Ti<sub>3</sub>Zr<sub>3</sub>VBi<sub>2</sub> (space group P-62m, hexagonal) | r2SCAN+SOC | electronic density of states near the Fermi level (within about 0.2 eV): 0.923 states/eV per atom
Ba<sub>2</sub>Ag<sub>4</sub>CuGe<sub>3</sub> (space group P-4m2, tetragonal), under biaxial strain of +1.5% in the (001) plane | vdW-DF2 (remark: doubtful) | electronic density of states near the Fermi level (within about 0.2 eV): 0.510 states/eV per atom
W<sub>2</sub>VSe<sub>4</sub>Te<sub>2</sub> (space group P3m1, trigonal) | LDA | electronic density of states near the Fermi level (within about 0.2 eV): 0.338 states/eV per atom | spin polarization around the Fermi energy: -7.47 % | highest spin magnetic moment among all atomic sites: 0.625 μ_B
Ru<sub>4</sub>AgGa<sub>5</sub> (space group P4/mmm, tetragonal) | r2SCAN | electronic density of states near the Fermi level (within about 0.2 eV): 0.550 states/eV per atom
TiAl<sub>7</sub> (space group Fm-3m, cubic), under biaxial strain of +1% in the (001) plane | LDA | electronic density of states near the Fermi level (within about 0.2 eV): 0.659 states/eV per atom | total energy per atom referenced to zero strain: 1.394 meV atom⁻¹ | average of the two in-plane principal stresses (tension taken as positive): 1.499 GPa
CsIrF6 (space group R-3m), +1.5% uniaxial strain along [0001], other dimensions held | vdW-DF-C09 (remark: doubtful: the average over energy may be far from the value at the Fermi level itself, and can even change the other way) | electronic density of states near the Fermi level (within about 0.2 eV): 0.968 states/eV per atom
tetragonal MoB, uniaxial [001] strain of +1% | HSEsol | electronic density of states near the Fermi level (within about 0.2 eV): 0.262 states/eV per atom | total energy per atom referenced to zero strain: 1.627 meV atom⁻¹ | σ (uniaxial, tension positive): 5.277 GPa
FeCo<sub>2</sub>Ni (space group P2/m, monoclinic) | r2SCAN | electronic density of states near the Fermi level (within about 0.2 eV): 0.713 states/eV per atom | Fermi-surface average of v<sub>F</sub>: 3.529 10⁵ m/s | spin polarization around the Fermi energy: -62.97 % | highest spin magnetic moment among all atomic sites: 2.843 μ_B
Co<sub>4</sub>PtNi<sub>3</sub> (space group C2/m, monoclinic), under biaxial strain of -2.25% in the (100) plane | mBEEF | electronic density of states near the Fermi level (within about 0.2 eV): 0.953 states/eV per atom | spin polarization around the Fermi energy: -67.48 % | highest spin magnetic moment among all atomic sites: 1.944 μ_B
Hf<sub>2</sub>Ge (space group I4/mcm, tetragonal), uniaxial [001] strain of +0.5% | PBEsol (remark: doubtful) | electronic density of states near the Fermi level (within about 0.2 eV): 0.406 states/eV per atom
Pt<sub>2</sub>CuAl (space group P2/m, monoclinic) | PBEsol | electronic density of states near the Fermi level (within about 0.2 eV): 0.475 states/eV per atom | Fermi-surface average of v<sub>F</sub>: 4.866 10⁵ m/s
ZrAl3-type Pd<sub>3</sub>In (space group I4/mmm, tetragonal), under biaxial strain of +1% in the (001) plane | LDA (remark: doubtful: the average over energy may be far from the value at the Fermi level itself, and can even change the other way) | electronic density of states near the Fermi level (within about 0.2 eV): 0.417 states/eV per atom
Mn<sub>2</sub>PdNi<sub>3</sub> (space group P2/m, monoclinic) | OFR2 | electronic density of states near the Fermi level (within about 0.2 eV): 0.650 states/eV per atom | spin polarization around the Fermi energy: -29.74 % | highest spin magnetic moment among all atomic sites: 3.569 μ_B
LaPd<sub>4</sub>Ga (space group Cmmm, orthorhombic) | LDA | electronic density of states near the Fermi level (within about 0.2 eV): 0.307 states/eV per atom
Ag2CuAl3 (space group P4/mmm), on the lattice of Rh2CuAl3 | HSE06 | electronic density of states near the Fermi level (within about 0.2 eV): 0.236 states/eV per atom
AuPd<sub>2</sub>SnBi (space group P3m1, trigonal) | PBEsol | electronic density of states near the Fermi level (within about 0.2 eV): 0.490 states/eV per atom | C11: 63.62 GPa | C12: 73.38 GPa | C13: 72.81 GPa | C33: 85.51 GPa | C44: 25.68 GPa